Simulation summary

B3LYP-D4/C-PCM with 12 explicit outer waters predicts that the aqueous [In(H2NSO3)(H2O)5]²⁺ ion (octahedral, singlet, ligand bound by 1 amide N; ligand, in any protonation state: sulfamate) has a mean bond length from In to the ligand's amide N of 2.280 Å, a mean bond length from In to water of 2.205 Å, a number of hydrogen bonds donated to the outer waters of 10 and a number of hydrogen bonds accepted from the outer waters of 4.